HfTaC2 in R-3m, nitrogen incorporated on the carbon sublattice, doped with 12.5% nitrogen
functional: DFT-PBEsol
density of states within about 0.4 eV of the Fermi energy: 0.266 states/eV per atom

Hf2Zr2C3 in R3m, neutral vacant carbon site (site 2 of 3), 28 atoms/cell
functional: WC
density of states within about 0.4 eV of the Fermi energy: 0.442 states/eV per atom

SnGe6Si in P3m1
functional: DFT-r2SCAN
density of states within about 0.4 eV of the Fermi energy: 0.056 states/eV per atom

WSiGe in Cmmm, tin incorporated on the germanium sublattice, doped with 8.33% tin
functional: DFT (LDA)
density of states within about 0.4 eV of the Fermi energy: 0.201 states/eV per atom

In3NAs2 in P3m1
functional: rev-vdW-DF2
density of states within about 0.4 eV of the Fermi energy: 0.136 states/eV per atom

HfTi2N3 in P2/m, neutral vacant nitrogen site (site 2 of 4), 24 atoms/cell
functional: DFT-PBE
density of states within about 0.4 eV of the Fermi energy: 0.424 states/eV per atom

inverse Heusler Mn2RuSi in F-43m, neutral vacant silicon site, 32 atoms/cell
functional: DFT-PBEsol
remark: doubtful
density of states within about 0.4 eV of the Fermi energy: 0.623 states/eV per atom
degree of spin polarisation around E_F: 75.68 %
cell spin magnetic moment: 12.34 Bohr magnetons
max. atomic spin moment m_s: 2.791 Bohr magnetons

TaWN2 in Pmm2, neutral W vacancy, 32-atom cell
functional: vdW-DF
density of states within about 0.4 eV of the Fermi energy: 0.230 states/eV per atom

V2AlC MAX phase in P63/mmc, neutral C-on-Al antisite, 32-atom cell
functional: DFT-PBEsol
density of states within about 0.4 eV of the Fermi energy: 0.582 states/eV per atom

Si5C4Ge in Cm, neutral vacant silicon site (site 5 of 5), 30 atoms/cell
functional: DFT (LDA)
density of states within about 0.4 eV of the Fermi energy: 0.016 states/eV per atom

HfZrTiN3 in Fmm2
functional: DFT-PBEsol
density of states within about 0.4 eV of the Fermi energy: 0.346 states/eV per atom

CoAgCu2 in Pmm2, lithium incorporated on the silver sublattice, doped with 25% lithium
functional: DFT-PBEsol
density of states within about 0.4 eV of the Fermi energy: 0.804 states/eV per atom
degree of spin polarisation around E_F: -58.20 %
cell spin magnetic moment: 5.995 Bohr magnetons
max. atomic spin moment m_s: 1.511 Bohr magnetons